First-principles data

Formula	Space group	System	Theory	Remark	Result
zincblende SiGe	-	interstitial F atom complexed with an interstitial H atom, an ordered alloy, charge 0, C3v symmetry, atom: the defect's F, with 1 Si as neighbours	r²SCAN	-	single-atom (Einstein) wavenumber (stiffest axis, with all other atoms held) 501 cm-1; single-atom (Einstein) wavenumber (middle axis, with all other atoms held) 266 cm-1; single-atom (Einstein) wavenumber (softest axis, with all other atoms held) 266 cm-1
bare TiN(100)	-	reaction [C6H18NSi2]* + MoO2Cl2 → Cl* + [C6H18NSi2]MoO2Cl* at a full inhibitor layer of hexamethyldisilazane (bound by SiMe3(NHSiMe3) → Si2C6H18N* + ½ H2; 1.7 per nm²), 1.78 nm² cell, gas at 10 Pa	transition-state theory on optB88-vdW//r²SCAN+rVV10	not checked against measurements; a lower path may exist; from a constrained structure, not a true saddle; in the adsorbed product the ligand only bridges to the surface; its electronic state is in doubt; the top may be a constrained point on the way into the layer; with estimated vibrations	log10 of the net rate per site in s⁻¹, ignoring competing reactions (250 °C) -15.2; log10 of the net rate per site in s⁻¹, ignoring competing reactions (400 °C) -8.8; log10 of the net rate per site in s⁻¹, ignoring competing reactions (550 °C) -4.8
bare C54-TiSi2(001)	-	surface Ti atom (bonded to 4 Si, and to O of the adsorbate; 0.2 Å above the adsorbate-free surface's top heavy atom) beside reacted O3 (split into 3 × O (on Si and Ti)), coverage 0.64 per nm²	r²SCAN ΔSCF on r²SCAN+rVV10 geometries	its lab check passed, but had no case like this; the thin slab distorts; the surface is metastable, as it has a lower form; other products may be lower	core-level Ti 2p3/2 binding-energy shift (relative to the substrate's own line) 1.13 eV; initial-state part of the Ti 2p3/2 shift (relative to the substrate's own line) 1.31 eV; final-state (screening) part of the Ti 2p3/2 shift (relative to the substrate's own line) -0.18 eV
conversion of surface-bound RuCl₄ and AlH₂ into surface-bound AlH₂Cl and RuCl₃ on Ru(0001)	-	-	optB88-vdW//rev-vdW-DF2	this method puts whole depositions too far uphill	reaction energy (each species adsorbed separately) -0.37 eV
Cr-substituted polar orthorhombic Hf<sub>0.5</sub>Zr<sub>0.5</sub>O<sub>2</sub> with Cr on 6.25% of cation sites and 1.56% of the O sites vacant to compensate it	-	cell and ions relaxed to zero stress, single Hf<sub>15</sub>Zr<sub>15</sub>Cr<sub>2</sub>O<sub>63</sub> SQS cell, single-domain state, 1 along the long axis, 3 along P measured from the fluorite phase	r²SCAN+rVV10	not checked against measurements	piezoelectric constant e33 -1.60 C/m²; piezoelectric constant e31 -1.34 C/m²; piezoelectric constant e32 -1.40 C/m²; piezoelectric constant e15 -0.21 C/m²; piezoelectric constant e24 0.60 C/m²
H-containing amorphous SiBCN (8 at.% H, simulated as Si<sub>28</sub>B<sub>24</sub>N<sub>54</sub>C<sub>8</sub>H<sub>10</sub>)	-	reaction B-N + H2 → B-H + H-N of one molecule with one B-N bond, at one 1.46 Å bond picked as typical, with the attacked B bonded to 2 N and 1 C, and the leaving N to 2 B and 1 Si at angles of 113° and 137° to the bond, at the transition state	r²SCAN+rVV10	the glass is a bond-switching model; other bonds change too	imaginary wavenumber with the rest of the glass held still 1177 cm-1; distance from the attacked B to the leaving N 1.75 Å; distance from the attacked B to the molecule's attacking H 1.32 Å; distance from the molecule's attacking H to the transferred H 1.02 Å; distance from the leaving N to the transferred H 1.40 Å
amorphous HfO<sub>2</sub> with 6.7 OH/nm²	-	HfCl4 adsorbed on a full inhibitor layer of benzenethiol (bound by PhSH + OH* → C6H5S* + H2O; 4.2 per nm²), 1.19 nm² periodic slab model	transition-state theory on ωB97M-V//r²SCAN+rVV10	not checked against measurements; one patch of a glass that a learned potential made; with estimated vibrations	log10 of the rate constant of molecular desorption in s⁻¹ (150 °C) 9.4; log10 of the rate constant of molecular desorption in s⁻¹ (250 °C) 11.1; log10 of the rate constant of molecular desorption in s⁻¹ (350 °C) 12.3
MoSi<sub>2</sub>	I4/mmm	1/2[1-11](110) slip, slip between atomic layers 2.20 Å apart, 3% compression along the plane normal, energies as enthalpies at fixed normal stress	PBEsol on r²SCAN geometries	not checked against measurements	unstable stacking fault energy (also relaxed sideways) 2203 mJ/m²
gaseous GaMe2(OEt)	-	name: ethoxodimethylgallium	ωB97X-D3(BJ)	-	Ga-C distance (center to ligand) 1.963 Å; Ga-O distance 1.799 Å; C-Ga-C angle 130 degrees; smallest C-Ga-O angle 114 degrees; largest C-Ga-O angle 116 degrees
gaseous TaFCl4	-	name: tetrachlorofluorotantalum	ωB97M-V without VV10//ωB97X-D3(BJ)	not checked against measurements	mean static electronic polarizability 14.8 Å³
gas-phase dissociative electron attachment e⁻ + SiH2(iPr) → SiH(iPr) + H⁻	-	-	CCSD(T)//ωB97X-D3(BJ)	not checked against measurements	thermochemical threshold energy at 0 K 2.16 eV
cubic SrTiO<sub>3</sub>	Pm-3m	Mo at the Ti position	r²SCAN	-	distance from the Mo atom to its nearest neighbour, O (charge +1) 1.89 Å; displacement of the Mo atom from the lattice site (charge +1) 0.00 Å; distance from the Mo atom to its nearest neighbour, O (charge 0) 1.96 Å; displacement of the Mo atom from the lattice site (charge 0) 0.00 Å; distance from the Mo atom to its nearest neighbour, O (charge -1) 2.00 Å; displacement of the Mo atom from the lattice site (charge -1) 0.00 Å
bare Co(0001)	-	ordered monolayer of the thiol C4H10S (R-SH → RS* + ½ H2, R = butyl), 5.44 molecules per nm², 2 per cell	r²SCAN+rVV10 on rev-vdW-DF2 geometries	not checked against measurements	reaction energy per molecule (from the uncoated surface and the gas, negative if favourable) -2.01 eV; work function of the uncoated surface 5.11 eV
protonation of adsorbed acac by CH<sub>3</sub>OH* to form Hacac* and CH<sub>3</sub>O* on Mo(110)	-	Hacac: acetylacetone (enol), acac: acetylacetonate	RPBE//rev-vdW-DF2	a lower minimum lies just before the saddle	activation barrier from the separately adsorbed reactants 0.44 eV
manganese atom replacing molybdenum next to a missing selenium atom in a free-standing 2H-MoSe<sub>2</sub> monolayer	-	-	rev-vdW-DF2	its spin or shape changed in this method; such values missed their lab check	transition level above valence band (+1/0) -0.18 eV; transition level below conduction band (+1/0) 1.68 eV; transition level relative to the vacuum level (+1/0) -5.72 eV; transition level above valence band (0/-1) 1.18 eV; transition level below conduction band (0/-1) 0.31 eV; transition level relative to the vacuum level (0/-1) -4.35 eV
the gas-phase ion-pair formation e⁻ + SnCl(NH2)3 → SnCl(NH2)2⁺ + NH2⁻ + e⁻	-	-	B2GP-PLYP-D3(BJ)//ωB97X-D3(BJ)	not checked against measurements	thermochemical threshold energy at 0 K 9.68 eV
amorphous SiO<sub>2</sub> with an OH coverage of 4.1 nm⁻²	-	etch step (*O)3SiF + HF(g) → (*O)2SiF2 + *OH (HF breaking the Si-O back bond), initial Si site coordination: 1 F at 1.59 Å + 3 O at 1.60/1.63/1.63 Å, A<sub>cell</sub> = 1.45 nm²	ωB97M-V//r²SCAN+rVV10 with a CCSD(T) cluster correction	not checked against measurements; one patch of a glass that a learned potential made; one site of one small amorphous model; the reference surface relaxed to a lower form; the surface is metastable, as it has a lower form	adsorption energy before reaction (negative if bound) -0.49 eV; reaction energy (from the separated reactants to the product) -1.06 eV
gas-phase ion-pair formation e⁻ + Ni(CO)3(SMe2) → Ni(CO)3⁻ + Me2S⁺ + e⁻	-	-	B2GP-PLYP-D3(BJ)//ωB97X-D3(BJ)	not checked against measurements; spin-contaminated	thermochemical threshold energy at 0 K 8.96 eV
reaction InF<sub>2</sub>Cl(g) + e⁻ → InFCl(g) + F⁻(g)	-	-	B2GP-PLYP-D3(BJ)//ωB97X-D3(BJ)	not checked against measurements	thermochemical threshold energy at 0 K 1.01 eV
free-standing ZrO<sub>2</sub> slab (parent phase: polar orthorhombic Pca21, orientation: (011), cation layers: 8)	-	bulk P along [001], HCl surface density of 1 per 38 Å² on each of the two faces	one-shot HSE06 on r²SCAN+rVV10 orbitals and geometries	not checked against measurements; includes the effect of the field from its faces' net charge; it may have no barrier to the lower form; rough, as the bare film leaves this phase; only metastable	energy change from the bare film (per HCl taken up, negative if favorable) -1.237 eV
Al<sub>0.67</sub>Sc<sub>0.33</sub>N (wurtzite), Lu content 4.17% of cation sites	-	σ = 0, monodomain, single SQS configuration, Al<sub>30</sub>Sc<sub>16</sub>Lu<sub>2</sub>N<sub>48</sub>	r²SCAN	not checked against measurements	elastic constant C11 301 GPa; elastic constant C12 147 GPa; elastic constant C13 131 GPa; elastic constant C33 199 GPa; elastic constant C44 102 GPa
the reaction CO2* → CO* + O* on Rh(211)	-	-	optB88-vdW//rev-vdW-DF2	the same calculation in rev-vdW-DF2 missed its lab check	activation barrier from the adsorbed reactant 0.59 eV; energy of the transition state relative to the gas-phase reactant -0.02 eV
amorphous Al<sub>2</sub>O<sub>3</sub> with 7.2 OH/nm²	-	reaction O-[C4H11Si]* + MoCl5 → O-MoCl4* + [C4H11Si]Cl at a full inhibitor layer of butylsilane (bound by SiH3(nBu) + H* → SiC4H11* + H2; 2.7 per nm²), 1.11 nm² periodic slab model	rev-vdW-DF2//r²SCAN+rVV10	not checked against measurements; an unconfirmed saddle; one patch of a glass that a learned potential made; the slab has a lower form	transition-state energy (relative to the separated reactants) -0.28 eV; activation barrier (from the adsorbed state) 0.60 eV
Cu(111) slab, initially bare, with N surface coverage of 6.1 atoms per square nanometre	-	reaction N(g) → N(surface), in-plane supercell area: 0.66 nm2	RPBE//r²SCAN+rVV10	r2SCAN+rVV10 missed its lab check; a rebuilt layer, which a real surface needn't reach	mean reaction energy (from zero up to this coverage) -3.34 eV